DFT results

crystal, symmetry, system, theory, remark, result
WAl4, P1, -, v2-sregTM, -, average DOS within approximately ±0.4 eV of the Fermi level 0.325 states/eV per atom
Co-Ni-Cu compound CoNi4Cu5, C2/m, "(110) face, thickness t = 10.1 Å", DFT-HSE06, doubtful: it includes the strain energy of another functional's geometry, surface energy per unit area 1.32 J/m^2